clean (0001) facet of Ru, TiCl4 adsorbed on a full inhibitor layer of acetic acid (bound by AcOH → C2H3O2* + ½ H2; 7.6 per nm²), supercell area of 1.57 nm²; r²SCAN+rVV10 (remark: not checked against measurements; the adsorbed precursor is ionized, so this holds only at about one per cell); ΔE_ads for the molecularly adsorbed state (negative = stable): -0.71 eV
gas-phase dissociative ionization e⁻ + BBr3(OMe2) → BBr2(OMe2)⁺ + Br + 2 e⁻; B2GP-PLYP-D3(BJ)//ωB97X-D3(BJ) (remark: not checked against measurements); 0 K thermochemical limit for the reaction: 9.29 eV